Computed values

[RPBE] Cr adatom on Cu(100) (remark: the same calculation in r2SCAN+rVV10 missed its lab check on barriers): hopping diffusion barrier in the easiest direction = 0.369 eV
[r²SCAN+rVV10] single Cl adatom on clean RuAl(110) (remark: this method missed its lab check on barriers; the program warned about an electronic state; the slab's magnetism may be an artefact): hopping diffusion barrier in the easiest direction = 0.262 eV
[RPBE] C adatom on Au(111) (remark: the same calculation in r2SCAN+rVV10 missed its lab check on barriers): hopping diffusion barrier in the easiest direction = 0.529 eV
[DFT (PBEsol)] N adatom on Al(100) (remark: the same calculation in r2SCAN+rVV10 missed its lab check on barriers): hopping diffusion barrier in the easiest direction = 0.484 eV
[r²SCAN+rVV10] one Ru atom on an otherwise adsorbate-free monoclinic HfO2(-111) slab (remark: this method missed its lab check on barriers; the search for paths was incomplete; a lower route may have been missed; the adatom is metastable, as it's lower once it enters or rearranges the surface; it may sink or react before it hops): hopping diffusion barrier in the easiest direction = 1.173 eV, hopping diffusion barrier in the second easiest direction = 1.271 eV
[DFT (PBEsol)] isolated Pt adatom on strained W(110) (in-plane εxx = εyy = −1.5%) (remark: not checked against measurements): hopping diffusion barrier in the easiest direction = 0.651 eV
[RPBE] O adatom on Os(0001) (remark: the same calculation in r2SCAN+rVV10 missed its lab check on barriers): hopping diffusion barrier in the easiest direction = 0.667 eV
[RPBE] N adatom on Ag(100) (remark: the same calculation in r2SCAN+rVV10 missed its lab check on barriers): hopping diffusion barrier in the easiest direction = 0.769 eV
[HSE06//r²SCAN+rVV10] a single V adatom on bare Si(100), with buckled dimers (p(2×2)) (remark: the same calculation in r2SCAN+rVV10 missed its lab check on barriers; the adatom is metastable, as it's lower once it enters or rearranges the surface; it lies within the top layers, so is no ordinary adatom; assumes that the spin changes freely along the path; functionals disagree on its spin): hopping diffusion barrier in the easiest direction = 0.528 eV
[RPBE] isolated W adatom on 2 ML of pseudomorphic Ir on Rh(111) (remark: not checked against measurements; the added element's arrangement is assumed): hopping diffusion barrier in the easiest direction = 0.637 eV
[DFT (PBEsol)] a single Pb adatom on monolayer h-BN (remark: the same calculation in r2SCAN+rVV10 missed its lab check on barriers): hopping diffusion barrier in the easiest direction = 0.217 eV
[rev-vdW-DF2] single Sb adatom on clean AlN(10-10) (remark: the same calculation in r2SCAN+rVV10 missed its lab check on barriers): hopping diffusion barrier in the easiest direction = 0.585 eV
[rev-vdW-DF2] single adsorbed boron atom on the uncovered (100) facet of c-TaN in its distorted geometry (remark: the same calculation in r2SCAN+rVV10 missed its lab check on barriers; a lower site may have been missed; the adatom is metastable, as it's lower once it enters or rearranges the surface; it may sink or react before it hops; a soft, vacancy-free slab, unlike the real crystal): hopping diffusion barrier in the easiest direction = 1.911 eV, hopping diffusion barrier in the second easiest direction = 2.024 eV
[r²SCAN+rVV10] Pb adatom on Nb(110) (remark: this method missed its lab check on barriers): hopping diffusion barrier in the easiest direction = 0.171 eV
[rev-vdW-DF2] Mg monomer on monolayer MoTe2 (remark: the same calculation in r2SCAN+rVV10 missed its lab check on barriers): hopping diffusion barrier in the easiest direction = 0.046 eV
[DFT (PBEsol)] V monomer on monolayer WSe2 (remark: the same calculation in r2SCAN+rVV10 missed its lab check on barriers; a closer site of lower spin may have been missed): hopping diffusion barrier in the easiest direction = 0.681 eV
[rev-vdW-DF2] single B adatom on clean TaC(100) (remark: the same calculation in r2SCAN+rVV10 missed its lab check on barriers): hopping diffusion barrier in the easiest direction = 0.321 eV
[DFT (PBEsol)] isolated Ti adatom on strained Ta(110) (in-plane εxx = εyy = −3%) (remark: not checked against measurements; functionals disagree on its spin): hopping diffusion barrier in the easiest direction = 0.236 eV
[DFT (PBEsol)] a single Ta adatom on Ti(0001) under 3% of biaxial tension (remark: not checked against measurements; functionals disagree on its spin): hopping diffusion barrier in the easiest direction = 0.083 eV, barrier for exchange with a surface atom = 0.310 eV
[DFT (PBEsol)] a single Na adatom on Ru(0001) (remark: the same calculation in r2SCAN+rVV10 missed its lab check on barriers): hopping diffusion barrier in the easiest direction = 0.011 eV
[rev-vdW-DF2] isolated Ag atom on a WS2 monolayer under 3% in-plane biaxial tensile strain (remark: the same calculation in r2SCAN+rVV10 missed its lab check on barriers): hopping diffusion barrier in the easiest direction = 0.057 eV
[r²SCAN+rVV10] single In adatom on clean NiSi(010) (Pnma setting with b as the shortest axis) (remark: this method missed its lab check on barriers; probably depends on the cell's size; the thin slab distorts; the surface is metastable, as it has a lower form): hopping diffusion barrier in the easiest direction = 0.489 eV, hopping diffusion barrier in the second easiest direction = 0.784 eV
[DFT (PBEsol)] Si adatom on Hf(0001) (remark: the same calculation in r2SCAN+rVV10 missed its lab check on barriers): hopping diffusion barrier in the easiest direction = 0.191 eV
[rev-vdW-DF2] single Cl adatom on clean GaAs(110) (remark: the same calculation in r2SCAN+rVV10 missed its lab check on barriers): hopping diffusion barrier in the easiest direction = 0.561 eV, hopping diffusion barrier in the second easiest direction = 1.154 eV